Calculated properties

hexagonal In₃ScTi₃ (P6₃/m, No. 176) by MACE-MPA-0 (machine-learned potential) => elastic tensor component C44 25.85 GPa, Voigt-Reuss-Hill Poisson ratio ν_VRH 0.338, polycrystalline longitudinal sound velocity 4.395 km s⁻¹, aggregate shear-wave velocity VS 2.175 km s⁻¹, θD from elastic constants 267.5 K
cubic CIn₂La₆ (Fm3̄m, No. 225), Zn-on-In substitution (Zn_In), site fraction 1/8 by r2SCAN => a-axis length 10.31 Å, ⟨dNN⟩ (dopant site, 12-fold coordination) 3.606 Å, atomic volume change ΔΩ/Ω0 -0.743 %
rhombohedral HgO₂Zn (R3̄m, No. 166) by PBEsol (remark: doubtful) => directionally averaged hole effective mass (harmonic mean) 1.240 m₀
tetragonal B₆Np (P4/mmm, No. 123), neutral Np vacancy (V_Np), supercell size: 28 atoms by PBEsol => mean outward NN displacement Δr around the defect 0.002 Å, largest displacement of a host atom 0.009 Å
Rb2Mg3GeP4 (C222), neutral H interstitial, 30-atom cell by AM05 => computed largest energy gap near the Fermi level 0.865 eV, computed E_gap (HOMO-LUMO) 0.000 eV
tetragonal AuGaSrZn₂ (I4mm, No. 107) by optB88-vdW => mean density of states in a window of roughly ±0.4 eV centred on EF 0.462 states/eV per atom
monoclinic At₅Cs₂Li₃ (C2/m, No. 12), (010) surface plane, film thickness 4.8 Å by HSEsol (remark: doubtful: it includes the strain energy of another functional's geometry) => surface energy 0.11 J m⁻²
tetragonal Ge₂HfSe₈Ti (I4̄, No. 82) by PET-MAD-S 1.6 (machine-learned potential) => G_Hill 27.01 GPa, isotropic Young's modulus in the Voigt–Reuss–Hill (VRH) scheme 73.05 GPa, Γ-point frequency of the computational cell's topmost phonon branch 254.6 cm^-1, mixing enthalpy with respect to I41/a HfGeSe₄ and I41/a TiGeSe₄ 3.228 meV/atom, Voigt-Reuss-Hill Poisson ratio ν_VRH 0.352, polycrystalline longitudinal sound velocity 4.352 km s⁻¹